Compound  System  Functional  Remark  ΔE_vac relative to the adsorbate-free surface [eV]
silanol-terminated SiO2 (α-cristobalite, (101) face) with 4.9 single ≡Si–OH sites per nm²  adsorbed product of the step O-SiH(NMe2)2* + H → O-Si(NMe2)2* + H2 (earlier: SiH(NMe2)3 binds at O-H and loses NMe2 as HNMe2), 0.61 nm⁻² coverage  r2SCAN on r2SCAN+rVV10 geometries  the product may have lower forms  -0.54